r²SCAN run on Hf2RuIr (Cmcm) finished: principal component of the electric field gradient at the iridium site = 18.3 ×10²¹ V/m², (Vxx − Vyy)/Vzz at the Ir site = 0.41
r²SCAN run on In12Ga4Ir2O15 (Pnn2), 193Ir Mössbauer spectrum finished: Ir Mössbauer ΔEQ = -1.25 mm/s, principal component of the electric field gradient at the iridium site = -7.09 ×10²¹ V/m², (Vxx − Vyy)/Vzz at the Ir site = 0.97
r²SCAN+SOC run on ScSbTe3 (Pnma) (remark: The undoped crystal's own electrons and holes change the coefficient by 10 μV/K or more up to 10¹⁸ per cm³ at 600 K and up to 10¹⁹ at 900 K, and the second set's often at heavier doping and lower temperature too. Those values hang on the gap, and on giving electrons and holes the same relaxation time. r2SCAN usually makes a gap too narrow. HSE06 gives these bands a gap of 0.95 eV) finished: intrinsic carrier concentration at 300 K = 3.5e+13 cm^-3
r²SCAN run on Ti4NbPt5 (P4/mmm) finished: maximum spin wave speed c_max = 8.5 km s⁻¹
r²SCAN run on Ba2AuGa3 (Fmmm) finished: principal component of the electric field gradient at the gold site = 47.4 ×10²¹ V/m², (Vxx − Vyy)/Vzz at the Au site = 0.05, unsigned quadrupole coupling constant (QCC) of Au = 628 MHz, highest ν_NQR(Au) = 314 MHz
r²SCAN+rVV10 run on Pn-3m Cu2O(110) on F-43m LiAlGe(110) finished: work of separation = 1.68 J/m², interface dipole potential step ΔV = 0.37 eV
r²SCAN run on Ti6IrPd5 (Immm) finished: principal component of the electric field gradient at the iridium site = -9.17 ×10²¹ V/m², (Vxx − Vyy)/Vzz at the Ir site = 0.14, unsigned quadrupole coupling constant (QCC) of Ir = 181 MHz, highest ν_NQR(Ir) = 90.7 MHz
r²SCAN+rVV10 run on Y2P (R-3m) finished: Y 4d contribution to N(EF) in states per eV per Y atom = 0.74, P 3p contribution to N(EF) in states per eV per P atom = 0.041
r²SCAN run on YAu2Zn9 (I41/amd), 197Au Mössbauer parameters finished: Au Mössbauer ΔEQ = 1.27 mm/s, principal component of the electric field gradient at the gold site = 11.6 ×10²¹ V/m², (Vxx − Vyy)/Vzz at the Au site = 0.45
r²SCAN run on Y8PtCu2 (C2/m) finished: principal component of the electric field gradient at the platinum site = 8.97 ×10²¹ V/m², (Vxx − Vyy)/Vzz at the Pt site = 0.25
r²SCAN run on La3Ir2CuIn3 (P-62m) finished: (Vxx − Vyy)/Vzz at the La site = 0.21, principal component of the electric field gradient at the iridium site = 30.6 ×10²¹ V/m², (Vxx − Vyy)/Vzz at the Ir site = 0.00
r²SCAN+SOC run on BaCr(PO4)2 (P-3) finished: orbital magnetic moment of chromium with spins along the a axis = -0.037 Bohr magnetons
r²SCAN run on a-Al0.8Nd0.2O1.5/GaN interface (remark: a learned potential made the glass) finished: insulator mass density ρ = 3.902 g/cm3, electronic contribution to the insulator's dielectric constant = 2.962
HSE06+SOC run on Ge5Te4Se (C2/m), holes finished: (S²σ/τ)_max at T = 900 K = 170 ×10¹⁰ W/(m K² s)
r²SCAN+rVV10 run on VP2S6 (P1) finished: rms displacement u_rms of S along [100] at T = 298 K = 0.101 Å, square root of the b-axis mean-square displacement of S at 298 K = 0.101 Å, root mean square atomic displacement (S, ∥ c, 298 K) = 0.117 Å
r²SCAN+SOC run on K2NaMnCl6 (I4/m) finished: orbital magnetic moment of manganese with spins along the a axis = 0.005 Bohr magnetons
HSE06+SOC run on Ca4Mg4Fe3H22 (P-43m), holes (remark: The holes are so heavy that they may hop rather than move in bands, which the calculation assumes) finished: thermoelectric power at 300 K and a carrier density of 1e+18 cm⁻³ = 835 μV K⁻¹, thermoelectric power at 300 K and a carrier density of 1e+19 cm⁻³ = 636 μV K⁻¹, thermoelectric power at 300 K and a carrier density of 1e+20 cm⁻³ = 438 μV K⁻¹, thermoelectric power at 300 K and a carrier density of 1e+21 cm⁻³ = 238 μV K⁻¹
r²SCAN run on Bi2(SeO3)3 (P21/c), neutral Se vacancy, site 4e at 0.07 0.72 0.12, Se-rich finished: E_f = 3.90 eV
r²SCAN run on Y2IrPt3Al4 (P-4m2) finished: principal component of the electric field gradient at the iridium site = 7.91 ×10²¹ V/m², (Vxx − Vyy)/Vzz at the Ir site = 0.00, unsigned quadrupole coupling constant (QCC) of Ir = 156 MHz, highest ν_NQR(Ir) = 78.0 MHz
r²SCAN run on LaGd2Mg3Ir3 (Amm2) finished: (Vxx − Vyy)/Vzz at the La site = 0.02
r²SCAN run on Ba8Rh3Au2 (C2/m), 197Au Mössbauer parameters finished: Au Mössbauer ΔEQ = 0.55 mm/s, principal component of the electric field gradient at the gold site = 5.03 ×10²¹ V/m², (Vxx − Vyy)/Vzz at the Au site = 0.43
r²SCAN run on Ba4CoOs2O12 (R-3m), 189Os Mössbauer spectrum finished: eQV_zz(Os) = -5.51 mm/s, principal component of the electric field gradient at the osmium site = -7.74 ×10²¹ V/m², (Vxx − Vyy)/Vzz at the Os site = 0.00
r²SCAN+SOC run on Ti6Co5Pt (Immm) finished: magnetic anisotropy energy density = 0.11 MJ/m³, magnetocrystalline anisotropy (MCA) = 0.023 meV per magnetic atom
r²SCAN run on Gd3Ga5O12 (Ia-3d), calculated at 300 K finished: cutoff frequency for 50% of the phonon heat transport = 45 1/cm, cutoff frequency for 90% of the phonon heat transport = 81 1/cm